Calculated properties

Formula & Space group & System & Functional & Remark & Minimum xenon ion kinetic energy to reach the recoil threshold for any stable defect [eV] & Threshold electron energy for any lasting knock-on damage [keV] \\
\hline
tungsten(IV) sulfide & - & sulfur recoil atom, 2H polytype, bonded to 3 W, 150-atom supercell at 0 K, r2SCAN+rVV10 lattice, recoil along [0.7 0.3 -1 0.48], 31° off a bond direction, passing 0.8 Å from the S atom 4.4 Å ahead & r2SCAN molecular dynamics & not checked against measurements; from the kinematics of one head-on collision with a free atom & 85.3 & 521 \\
ordered In0.5Ga0.5As & - & indium recoil atom, [-0.52 -0.3 1] kick in CuAu-ordered zinc blende, 144-atom cell, T = 0 K, struck atom bonded to 4 As, 24° from the nearest bond, line passing 1.1 Å from the As atom 2.4 Å ahead & r2SCAN molecular dynamics & not checked against measurements; from the kinematics of one head-on collision with a free atom & 16.5 & 556 \\
boron nitride & - & boron recoil atom, hexagonal BN structure, bonded to 3 N, 192-atom cell at 0 K, at r2SCAN+rVV10's lattice, kicked about 3° off [10-10], 59° from pointing at a bonded neighbour, on a line that passes 0.1 Å from the N atom 2.9 Å ahead & r2SCAN molecular dynamics & not checked against measurements; from the kinematics of one head-on collision with a free atom & 229 & 254 \\
aluminium trifluoride & - & fluorine recoil atom, α-AlF3 structure, PKA bonded to 2 Al, 176-atom cell, T = 0 K, PKA direction [0.76 0.24 -1 0.91], 28° off the closest bond direction, path passing 0.7 Å from the F atom 5.0 Å downstream & r2SCAN molecular dynamics & not checked against measurements; from the kinematics of one head-on collision with a free atom & 101 & 300 \\
MoS2 & - & recoiling Mo atom, 2H polytype, bonded to 6 S, 150-atom cell at 0 K, at r2SCAN+rVV10's lattice, kicked about 3° off [-1010], 38° from pointing at a bonded neighbour, on a line that passes 1.5 Å from the S atom 1.9 Å ahead & r2SCAN molecular dynamics & not checked against measurements; from the kinematics of one head-on collision with a free atom & 42.0 & 936 \\
aluminium nitride & P63mc, hexagonal & aluminum recoil atom, wurtzite, PKA bonded to 4 N, 192-atom supercell at 0 K, recoil direction [-0.73 1 -0.27 -0.28], 43° from the direction to a bonded neighbor, impact parameter 1.0 Å with the N atom 3.5 Å ahead & r2SCAN molecular dynamics & not checked against measurements; from the kinematics of one head-on collision with a free atom & 150 & 641 \\
tungsten(IV) selenide & - & tungsten recoil atom, 2H phase, Se coordination 6, 150 atoms, 0 K, r2SCAN+rVV10 a and c, Miller-Bravais recoil direction [-1 0.5 0.5 0.29], 24° from the nearest bond, impact parameter 1.0 Å relative to the Se atom 2.3 Å ahead & r2SCAN molecular dynamics & not checked against measurements; from the kinematics of one head-on collision with a free atom & 35.2 & 1270 \\